* NaAuC₂N₂ (space group R3̄, #148): LAK electron effective mass m* 0.30 m_0
* Ti₅SiN₈ (space group F4̄3m, #216), +2% biaxial strain in the (001) plane: DFT (r2SCAN) electron effective mass m* 0.32 m_0
* AgBiCl4, sheet, +4% uniaxial strain along a shortest lattice vector, other dimensions held: DFT-PBEsol electron effective mass m* 0.55 m_0
* KLiO₈I₂ (space group R3̄m, #166), at 5 GPa: GLLB-SC electron effective mass m* 0.55 m_0